First-principles data

Within DFT-r2SCAN, NiCu in Pnma is found to have a volume of 10.9 Å³ per atom.
K2ReF6 in P-3m1 was studied in DFT-r2SCAN, where its main component V_zz of the EFG tensor at K equals -0.77 ×10²¹ V/m², its K quadrupolar asymmetry parameter η_Q equals 0.00, its magnitude of the K quadrupole coupling constant equals 1.13 MHz, its maximum potassium nuclear quadrupole resonance (NQR) frequency equals 0.565 MHz, its main component V_zz of the EFG tensor at Re equals 8.15 ×10²¹ V/m² and its Re quadrupolar asymmetry parameter η_Q equals 0.00.
Zn6Ga5Al in C2/m was studied in DFT-r2SCAN, where its N(E_F) equals 0.26 per eV per atom.
Within DFT-r2SCAN, Ta4NiIr in I422 is found to have a B_0 of 245 GPa.